DFT results

formula & space group & case & functional & remark & result \\
\hline
AlGaLaPd & R3m & (11-20) slab, 8.5 Å thick film & MGGAC & - & work function 3.7 eV \\
TiNb6Ga & Amm2 & Mo substituting for Ti, 1 in 4 & SevenNet-l3i5 (machine-learned potential) & - & substitution energy 0.0 eV \\
HfCoNiGa & F-43m & Ge substituting for Ga, 1 in 8 & PET-OMat-S (machine-learned potential) & - & substitution energy 0.1 eV \\
Ga$_{2}$In$_{3}$Sn$_{2}$ & C2/m & (100) slab, 5.1 Å thick film & HSE06 & - & density of states within about 0.2 eV of the Fermi level 0.452 states/eV per atom \\
Pt3Al & P4/mbm & Na substituting for Al, 1 in 8 & PET-OMat-S (machine-learned potential) & - & substitution energy 2.7 eV \\
GeSSe & P2$_{1}$/c & - & rev-vdW-DF2 & - & mean electron effective mass 0.61 m_e \\
ScZn$_{2}$ & P6$_{3}$/mmc & (10-10) slab, 9.0 Å thick film & PBEsol & - & work function 3.5 eV \\
Co$_{3}$Fe$_{2}$NiPd$_{2}$ & P-1 & - & EAM (force field) & - & volume 12 Å³/atom \\
AlH$_{6}$Nd & R-3m & (11-20) slab, 6.3 Å thick film & PBEsol & - & net magnetic moment 0.4 μB/atom \\
alpha-quartz GeO$_{2}$ & - & Ni substituting for Ge (NiGe), 16.7% Ni substitution & PBEsol+U & - & theoretical gap between filled and empty levels 0.267 eV \\
W2S2SeTe & P3m1 & neutral S vacancy (site 3 of 4), 36-atom cell & PBEsol0 & doubtful: the run may have ended in a false, metastable or unconverged electronic or spin state & theoretical widest gap near the Fermi level 0.761 eV; theoretical gap between filled and empty levels 0.761 eV \\
In$_{3}$Zr$_{2}$ & P4/m & - & PET-OMat-S (machine-learned potential) & - & elastic constant C44 64.87 GPa; highest zone-centre vibration of the computed cell 185.7 cm⁻¹; Poisson's ratio (Hill average) 0.257; longitudinal speed of sound in a polycrystal 4.361 km/s; transverse speed of sound in a polycrystal 2.496 km/s; elastic Debye temperature 292.7 K \\
AlGa$_{4}$In$_{2}$Sb$_{7}$ & Imm2 & neutral In on the Sb site (InSb) (next to 1 Al and 3 Ga), 28 atoms per supercell & CAM-B3LYP & doubtful: the moment doesn't fit the electron count, so bands are partly filled on this k-mesh & theoretical gap between filled and empty levels 0.000 eV; net spin moment of the cell 0.750 μB; largest spin moment on one atom 0.098 μB \\
ordered In$_{0.6}$Ga$_{0.4}$P$_{0.8}$As$_{0.2}$ & Cm & neutral In on the Ga site (InGa) (site 1 of 2), 30 atoms per supercell & HSE06 & - & theoretical widest gap near the Fermi level 1.482 eV; theoretical gap between filled and empty levels 1.482 eV \\
hcp Sn & P6$_{3}$/mmc & - & HSE06 & - & density of states within about 0.2 eV of the Fermi level 0.453 states/eV per atom; mean Fermi velocity 14.00 10⁵ m/s \\
CuGaZr & F-43m & Hf substituting for Zr (HfZr), 1-in-8 replacement & rev-vdW-DF2 & doubtful: it includes the strain energy of another functional's geometry & substitution energy 0.2 eV \\
Bi$_{2}$Cl$_{2}$MgMnS$_{4}$ & C2/m & neutral vacant Cl site (VCl), 30 atoms per supercell & PBEsol+DMFT & not the ground state & largest lasting moment of a d shell in the paramagnet 4.794 μB; largest instantaneous moment of a d shell 4.816 μB \\
orthorhombic CaO$_{3}$Zr & Pnma & Ta substituting for Ca (TaCa), 12.5% Ta substitution & HISS & - & theoretical widest gap near the Fermi level 4.171 eV; theoretical gap between filled and empty levels 2.113 eV; net spin moment of the cell 1 μB; largest spin moment on one atom 0.489 μB \\
PtAu3 & I4/mmm & (100) surface, 10.3 Å film & EAM (force field) & - & surface energy 0.7 J/m2 \\
ordered Cd$_{0.25}$Zn$_{0.25}$Hg$_{0.5}$Se$_{0.75}$Te$_{0.25}$ & Cm & - & PET-OMAD-S (machine-learned potential) & - & shear modulus (Hill average) 16.12 GPa; Young's modulus (Hill average) 43.62 GPa; highest zone-centre vibration of the computed cell 194.8 cm⁻¹; energy of mixing from CdHg3Se3Te and CdZn3Se3Te in the R3m structure 3.355 meV/atom; Poisson's ratio (Hill average) 0.353; longitudinal speed of sound in a polycrystal 3.201 km/s \\
Cu$_{3}$SSe$_{3}$V & R3m & - & r²SCAN & - & volume 21 Å³/atom \\
NNb$_{2}$Zr & P4/nmm & (100) slab, 9.8 Å thick film & WC & - & density of states within about 0.2 eV of the Fermi level 0.887 states/eV per atom \\
ordered Hf$_{0.25}$Zr$_{0.75}$PdCuIn & P-43m & - & PET-MAD-S 1.6 (machine-learned potential) & - & formation energy -0.5 eV/atom \\
ordered Hf$_{1.5}$Zr$_{0.5}$Ti$_{2}$Al$_{3}$ & Imm2 & - & TM & doubtful: it includes the strain energy of another functional's geometry & formation energy -0.4 eV/atom \\
Na$_{2}$O$_{4}$PdZn & P2/m & - & MACE-MPA-0 (machine-learned potential) & - & shear modulus (Hill average) 43.76 GPa; Young's modulus (Hill average) 112.1 GPa; Poisson's ratio (Hill average) 0.281; longitudinal speed of sound in a polycrystal 5.282 km/s; transverse speed of sound in a polycrystal 2.914 km/s; elastic Debye temperature 430.2 K \\
S$_{4}$Sb$_{6}$Se$_{2}$Te$_{3}$ & Cm & ultrathin sheet, 1-layer-thick film & HSE12s & doubtful & electron affinity 4.3 eV \\
Bi$_{2}$CuY & P4/nmm & - & r²SCAN & - & lattice constant a 4.508 Å; lattice constant c 9.711 Å; density 9.597 g/cm³; mean distance to the nearest neighbour 2.977 Å; shortest distance between two atoms 2.746 Å \\
MnFeCo20Ni2 & Amm2 & - & r²SCAN & doubtful: it includes the strain energy of another functional's geometry & formation energy 0.0 eV/atom \\
TaMoAs2 & P-3m1 & Nb substituting for Mo, 1 in 9 & SCAN+rVV10 & - & density of states within about 0.4 eV of the Fermi level 0.406 states/eV per atom \\
P$_{3}$Ti$_{5}$ & P6$_{3}$/mcm & neutral interstitial H (H$_{\mathrm{i}}$), 32-atom host supercell, P-rich regime & HSE06 & doubtful: it includes the strain energy of another functional's geometry & formation energy -0.4 eV \\
CoV & Pm-3m & (110) surface, 6.1 Å film & r²SCAN & doubtful & density of states within about 0.2 eV of the Fermi level 0.928 states/eV per atom; spin polarisation near the Fermi level -19.51 %; largest spin moment on one atom 1.719 μB \\
In2GaAs3 & C2221 & (110) surface, 11.3 Å film & r²SCAN & doubtful: it includes the strain energy of another functional's geometry & surface energy 0.9 J/m2 \\